Calculated properties

m-zirconium(IV) oxide, (010) slab, 5.2 Å film by rigid-ion Morse (force field) → E_surf 3.8 J m-2 [measured: ZrO2 (monoclinic, P21/c): mean surface energy 2.9 J/m² (surface enthalpy, hydrated surface, averaged over facets, calorimetry on nanoparticles)]
In₂PtSr (space group Cmcm), (001) slab, 8.0 Å film by MACE-MPA-0 (machine-learned potential) → E_surf 0.7 J m-2
C14 Mn₂Zr (space group P6₃/mmc), (101̄0) slab, 4.2 Å film by PET-OMat-S (machine-learned potential) → E_surf 2.1 J m-2
MoTiN₂ (space group P3̄m1), (101̄0) slab, 9.8 Å film by PBE (remark: doubtful: it includes the strain energy of another functional's geometry) → E_surf 1.9 J m-2
tetragonal caesium superoxide, (001) slab, 7.1 Å film by PBE → E_surf 0.1 J m-2
Ti₃GaBe₂ (space group P3̄m1), (101̄0) slab, 14.6 Å film by PET-MAD-S 1.6 (machine-learned potential) → E_surf 2.2 J m-2
low-cristobalite gallium(III) phosphate, (110) slab, 9.7 Å film by LDA → E_surf 1.0 J m-2
YNbO4 (space group P2/c), (001) surface, 10.5 Å film by SevenNet-0 (machine-learned potential) → E_surf 0.8 J m-2
ZnMn (space group Pm3̄m), (110) slab, 17.0 Å film by PBE (remark: not the ground state) → E_surf 1.6 J m-2
tantalum monoarsenide (space group I4₁md), (100) slab, 3.4 Å film by PBE (remark: doubtful: it includes the strain energy of another functional's geometry) → E_surf 1.6 J m-2
L11 CuPt, (101̄0) slab, 3.9 Å film by PET-OMat-S (machine-learned potential) → E_surf 1.8 J m-2
Cu₂Co (space group C2/m), (100) slab, 12.2 Å film by PBEsol → E_surf 2.2 J m-2
ordered Cd₀.₅Zn₀.₅F₂ (space group Cmmm), (010) slab, 14.0 Å film by PBEsol → E_surf 0.4 J m-2
MoPAs (space group Cmc2₁), (010) slab, 17.3 Å film by PBE → E_surf 1.0 J m-2
B2 TiCo, (110) slab, 10.5 Å film by SevenNet-0 (machine-learned potential) → E_surf 1.4 J m-2
Cd2PCl (space group P3m1), (11-20) surface, 6.4 Å film by PBEsol → E_surf 0.3 J m-2